First-principles data

crystal & symmetry & theory & heat of formation [eV atom⁻¹] \\
\hline
BaAl2PbO6 & R-3 & MACE-MPA-0+D3(BJ) (machine-learned potential) & -2.50 \\